Calculated properties

| formula | case | functional | remark | log10 of the ratio of the uptake rate on Pt(111) to that on SiOCH at 150 °C |
|---|---|---|---|---|
| bare Pt(111) versus methylated amorphous SiO2 (a model of SiOCH), with 2.8 Si-CH3 and 1.4 OH per nm² | initial uptake of tricarbonyl(trimethylenemethane)ruthenium after the inhibitor bis(dimethylamino)dimethylsilane (100 Pa; a layer with a one-molecule gap in each cell wherever it stays, which leaves SiOCH with none), precursor at 10 Pa | transition-state theory on optB88-vdW//r2SCAN+rVV10 (no better than guessing on published processes) | r2SCAN+rVV10 missed its lab check on sticking probabilities; first steps on ideal surfaces, not a film's selectivity; one patch of a glass that a learned potential made; the slab may have a lower form; this approach missed its lab check on selectivity; uptake on Pt(111) may be too high; uptake on SiOCH may be too low | 8.2 |